One Cl2 molecule in organosilicate glass (SiCOH) with CH3/Si = 1 (Si22C22O33H66 model) (lowest-energy solute site in one amorphous cell, centred 1.9 Å from the nearest atom of the solute-free host, minimum solute–host separation r(Cl–H) = 2.66 Å) was studied in rev-vdW-DF2 on r²SCAN+rVV10 geometries (remark: not checked against measurements; the glass is a bond-switching model; for the intact gas, which may also react with the glass), where its E(host + dissolved gas) − E(host) − E(free gas) equals -0.29 eV.